Formula, Case, Functional, Remark, Result
PSG with a 1:8 P:Si atomic ratio (modeled as Si32P4O74), "reaction P=O + H2O → P(OH)-OH of one molecule with one P=O bond, at one 1.45 Å bond picked for a low transition state and for a low product, with the attacked P bonded to 4 O, and the double bond's O to 1 P", r²SCAN on r²SCAN+rVV10 geometries, "barely checked against measurements; the glass is a bond-switching model; probably about 0.2 eV too low, to judge by coupled cluster on molecules", ETS (vs. free gas + empty glass) 1.02 eV; activation energy relative to the molecule's lowest-energy state next to the bond 1.19 eV
bare Mo(110) slab, "reaction MoO2Cl2 → MoO2Cl2* (between the inhibitors) at a full inhibitor layer of ethanethiol (bound by EtSH → C2H5S* + ½ H2; 5.9 per nm²), A = 1.54 nm² per cell", rev-vdW-DF2//r²SCAN+rVV10, "not checked against measurements; the inhibitors move aside, over an unknown barrier; the top may be a constrained point on the way into the layer", apparent activation energy relative to the separated reactants -0.04 eV